Calculated properties

Compound, System, Theory, Remark, Out-of-plane polar cation-anion offset in cation plane 25 [Å]
"short-circuited Pt/BaTiO3/Pt heterostructure (tetragonal P4mm film, all layers (001)-oriented)", "25 cation planes thick, ending in TiO2, fcc Pt strained to fit the film, abrupt single-domain model, planes counted from the interface that the polarization points away from", r2SCAN+rVV10, not checked against measurements, 0.14